Simulation summary

## UFeGa5 (P4/mmm)
PBEsol+SOC results
net spin moment: 0.10 μB per atom

## LaCuP (P6_3/mmc)
PET-OMAD-S (machine-learned potential) results
single-crystal elastic constant C44: 72.88 GPa
Hill-averaged Poisson ratio: 0.186
polycrystalline longitudinal elastic wave velocity vl: 5.371 km s⁻¹
isotropic aggregate VS: 3.337 km s⁻¹
Debye temperature derived from elastic moduli: 408.8 K

## SnPbMg2Se2Te2 (P3m1), -2% biaxial strain in the (0001) plane
PET-OMAD-S (machine-learned potential) results
cell volume per atom: 30.2 A^3/atom

## FeSbP (Pmn2_1), on the lattice of RuSbP
PBEsol results
electronic DOS in a window of about ±0.2 eV centered on the Fermi energy: 0.509 states/eV per atom
VRH shear modulus G: 78.48 GPa
VRH Young's modulus: 179.6 GPa
Hill-averaged Poisson ratio: 0.144
polycrystalline longitudinal elastic wave velocity vl: 5.353 km s⁻¹
isotropic aggregate VS: 3.452 km s⁻¹

## In3AsSb2 (Cm), +1.6% uniaxial strain along [010], other dimensions held
PBEsol results
mean nearest-neighbour (NN) spacing: 2.901 angstrom
d_min(In–first shell): 2.823 angstrom
maximum distance from In to its first-shell neighbors: 3.727 angstrom

## Hf2MoC2N (Imm2)
MS-PBEl results
electronic DOS in a window of about ±0.2 eV centered on the Fermi energy: 0.356 states/eV per atom

## Y4AuAsSe2 (P-1)
BEEF-vdW results
remark: doubtful: it includes the strain energy of another functional's geometry
formation energy per atom: -1.46 eV atom⁻¹

## Cd2NF (I41/amd)
PBEsol results
formation energy per atom: -0.52 eV atom⁻¹

## TaAg8 (I4/mmm)
PBEsol results
single-crystal elastic constant C33: 150.7 GPa
single-crystal elastic constant C44: 69.31 GPa
Hill-averaged Poisson ratio: 0.383
polycrystalline longitudinal elastic wave velocity vl: 3.889 km s⁻¹
isotropic aggregate VS: 1.692 km s⁻¹
Debye temperature derived from elastic moduli: 222.3 K

## Ru6CoSi7 (P4/mmm)
PBEsol results
lattice parameter a: 2.901 angstrom
c-axis lattice parameter: 20.07 angstrom
calculated density: 8.475 g cm⁻³
mean nearest-neighbour (NN) spacing: 2.495 angstrom

## InB2NSb2 (P3m1)
LDA results
formation energy per atom: 0.12 eV atom⁻¹

## Co2Ni3Cu2Al7 (Amm2)
r²SCAN results
maximum distance from Al to its first-shell neighbors: 2.957 angstrom

## ordered Sr0.75Ca0.25O3 (C2), +5.4% shear strain between [010] and [001]
r²SCAN results
electron band mass: 1.39 mₑ

## MnIn2SnO6 (R3), +3% biaxial strain in the (10-10) plane
r²SCAN results
cell volume per atom: 12.8 A^3/atom

## ScFe2CoC (P4/mmm)
r²SCAN results
formation energy per atom: -0.05 eV atom⁻¹

## Zr2IrNi3Si4 (P-4m2), +1% biaxial strain in the (001) plane, other dimensions held
PET-OMat-S (machine-learned potential) results
total energy per atom referenced to zero strain: 3.170 meV per atom
mean biaxial stress (tension positive): 3.491 GPa

## Zn4NiMnGa2 (P4/mmm)
r²SCAN results
remark: not the ground state
electronic DOS in a window of about ±0.2 eV centered on the Fermi energy: 0.412 states/eV per atom
spin polarization around the Fermi energy: -29.85 %
maximum local spin moment: 3.929 Bohr magnetons

## ZrCoNiCu (Pmmm), on the lattice of TiCoNiCu
PBEsol results
polycrystalline longitudinal elastic wave velocity vl: 6.797 km s⁻¹
isotropic aggregate VS: 3.494 km s⁻¹
Debye temperature derived from elastic moduli: 517.1 K

## V2IrRh (Cmmm), +1.8% shear strain between [100] and [001]
PBEsol results
electronic DOS in a window of about ±0.2 eV centered on the Fermi energy: 0.747 states/eV per atom
total energy per atom referenced to zero strain: 1.037 meV per atom
stress in shear: 1.389 GPa

## Nb2TiN3 (Immm), +3% biaxial strain in the (100) plane
r²SCAN results
electronic DOS in a window of about ±0.2 eV centered on the Fermi energy: 0.429 states/eV per atom
total energy per atom referenced to zero strain: 30.99 meV per atom
mean biaxial stress (tension positive): 15.41 GPa

## Rb4HfS4 (I-42m), at 4 GPa
HSE06 results
change in cell volume: -27.40 %

## Ba2ReNiO6 (Fm-3m)
r²SCAN results
electronic DOS in a window of about ±0.2 eV centered on the Fermi energy: 0.476 states/eV per atom
spin polarization around the Fermi energy: 99.88 %
maximum local spin moment: 1.704 Bohr magnetons
expt.: Ba2ReNiO6 (six-layer hexagonal, P3m1): ordered moment 1.6 μB (for Ni, along c, neutron powder diffraction)

## simple cubic BaBiO3, at 2 GPa
r²SCAN results
electronic DOS in a window of about ±0.2 eV centered on the Fermi energy: 0.150 states/eV per atom

## Fe3CoPdCu (P3m1)
HSE06 results
calculated band gap: 0.00 eV